Q: What does r2SCAN+rVV10 shifted to the HSE06 gap give for C14H18MgO6 (space group P2_1/c)?
A: The n (λ = 589 nm, E at 8° to c) is 1.61, the refractive index at 589 nm nearly normal to the bc plane is 1.77 and the refractive index for 589 nm light polarised parallel to the b-axis is 1.88.

Q: What does r2SCAN shifted to the HSE06 gap give for AcH(CN2) (space group Cmcm)?
A: The a-axis refractive index at 589 nm is 1.96, the refractive index for 589 nm light polarised parallel to the b-axis is 2.40 and the refractive index n_c at 589 nm is 1.96.

Q: What does r2SCAN shifted to the HSE06 gap give for PaYSr2N4 (space group P2/m)?
A: The n (λ = 589 nm, E at 7° to c) is 2.73, the refractive index at 589 nm nearly normal to the bc plane is 2.89 and the refractive index for 589 nm light polarised parallel to the b-axis is 2.96.

Task: estimate the r2SCAN shifted to the HSE06 gap result for potassium metaplumbate (space group Pnma).
Answer: a-axis refractive index at 589 nm 2.04, refractive index for 589 nm light polarised parallel to the b-axis 1.93 and refractive index n_c at 589 nm 1.95

Q: What does r2SCAN shifted to the HSE06 gap with spin–orbit coupling give for BiBrCl2 (space group Cm)?
A: The n (λ = 589 nm, E at 38° to c) is 2.29, the refractive index for 589 nm light polarised parallel to the b-axis is 2.36 and the index of refraction at 17° to the a-axis for a wavelength of 589 nm is 2.43.

Q: What does r2SCAN shifted to the HSE06 gap give for Cu2C3N3H3I2 (space group Cmc21)?
A: The a-axis refractive index at 589 nm is 2.31, the refractive index for 589 nm light polarised parallel to the b-axis is 2.27 and the refractive index n_c at 589 nm is 2.24.

Task: estimate the r2SCAN+rVV10 shifted to the HSE06 gap result for Cs2CeTb2Se6 (space group C2/m).
Answer: refractive index n for 589 nm light polarised normal to (001) 2.28, a-axis refractive index at 589 nm 2.70 and refractive index for 589 nm light polarised parallel to the b-axis 2.71

Q: What does r2SCAN shifted to the HSE06 gap with spin–orbit coupling give for CuBiP2Se6 (space group R-3)?
A: The ordinary-ray index of refraction at a wavelength of 589 nm is 4.21 and the refractive index n_c at 589 nm is 3.26.

Task: estimate the r2SCAN shifted to the HSE06 gap result for Cu2YGdO2Te2 (space group P4mm).
Answer: ordinary-ray index of refraction at a wavelength of 589 nm 3.12 and refractive index n_c at 589 nm 3.04

Q: What does r2SCAN+rVV10 shifted to the HSE06 gap give for CsNI (space group C2/m)?
A: The refractive index at 589 nm nearly normal to the bc plane is 1.59, the refractive index for 589 nm light polarised parallel to the b-axis is 1.62 and the n (λ = 589 nm, E at 5° to c) is 1.66.

Q: What does r2SCAN+rVV10 shifted to the HSE06 gap give for ScKTeSe (space group R3m)?
A: The ordinary-ray index of refraction at a wavelength of 589 nm is 3.12 and the refractive index n_c at 589 nm is 2.57.

Q: What does r2SCAN+U shifted to the HSE06 gap give for RbNa2CeBr6 (space group R3)?
A: The ordinary-ray index of refraction at a wavelength of 589 nm is 1.63 and the refractive index n_c at 589 nm is 1.62.

Task: estimate the r2SCAN+rVV10 shifted to the HSE06 gap result for PuScKCl6 (space group P-31c).
Answer: ordinary-ray index of refraction at a wavelength of 589 nm 0.07 and refractive index n_c at 589 nm 1.78

Task: estimate the r2SCAN+rVV10 shifted to the HSE06 gap result for Ga3FrCl8 (space group C2/m).
Answer: refractive index for 589 nm light polarised parallel to the b-axis 1.74, index of refraction at 29° to the a-axis for a wavelength of 589 nm 1.75 and n (λ = 589 nm, E at 35° to c) 1.78

Q: What does r2SCAN+rVV10 shifted to the HSE06 gap give for Hg2Br3F (space group C2/m)?
A: The refractive index for 589 nm light polarised parallel to the b-axis is 1.93, the n (λ = 589 nm, E at 47° to c) is 1.94 and the index of refraction at 15° to the a-axis for a wavelength of 589 nm is 2.21.

Task: estimate the r2SCAN shifted to the HSE06 gap with spin–orbit coupling result for InLaPo2 (space group Amm2).
Answer: a-axis refractive index at 589 nm 2.67, refractive index for 589 nm light polarised parallel to the b-axis 2.81 and refractive index n_c at 589 nm 4.45

Q: What does r2SCAN shifted to the HSE06 gap give for PbTeO3 (space group P41)?
A: The ordinary-ray index of refraction at a wavelength of 589 nm is 2.30 and the refractive index n_c at 589 nm is 2.26.
When PbTeO3 (plumbotellurite, α, orthorhombic) is measured, the refractive index is 2.23 (at 589 nm).

Task: estimate the r2SCAN shifted to the HSE06 gap result for K6CuF12 (space group R-3).
Answer: ordinary-ray index of refraction at a wavelength of 589 nm 1.48 and refractive index n_c at 589 nm 1.50

Q: What does r2SCAN+rVV10 shifted to the HSE06 gap give for ZrRb2CsCl8 (space group P2/m)?
A: The a-axis refractive index at 589 nm is 1.38, the refractive index for 589 nm light polarised parallel to the b-axis is 1.76 and the refractive index n for 589 nm light polarised normal to (001) is 1.76.

Q: What does r2SCAN shifted to the HSE06 gap give for BaSrSe2O8 (space group R-3)?
A: The ordinary-ray index of refraction at a wavelength of 589 nm is 1.73 and the refractive index n_c at 589 nm is 1.72.

Q: What does r2SCAN+rVV10 shifted to the HSE06 gap give for C5H4BrNO3 (space group Pna21)?
A: The a-axis refractive index at 589 nm is 1.78, the refractive index for 589 nm light polarised parallel to the b-axis is 2.18 and the refractive index n_c at 589 nm is 1.99.

Q: What does r2SCAN+rVV10 shifted to the HSE06 gap give for HgCu2K2Cl6 (space group C2/m)?
A: The n (λ = 589 nm, E at 12° to c) is 2.13, the index of refraction at 18° to the a-axis for a wavelength of 589 nm is 2.35 and the refractive index for 589 nm light polarised parallel to the b-axis is 2.43.

Task: estimate the r2SCAN shifted to the HSE06 gap with spin–orbit coupling result for Pb3In2Br8 (space group C2/m).
Answer: refractive index for 589 nm light polarised parallel to the b-axis 2.36, index of refraction at 33° to the a-axis for a wavelength of 589 nm 2.39 and n (λ = 589 nm, E at 51° to c) 2.53

Task: estimate the r2SCAN+rVV10 shifted to the HSE06 gap result for ZrTl2I2Br4 (space group C2/m).
Answer: refractive index for 589 nm light polarised parallel to the b-axis 2.37, n (λ = 589 nm, E at 25° to c) 2.38 and index of refraction at 59° to the a-axis for a wavelength of 589 nm 2.41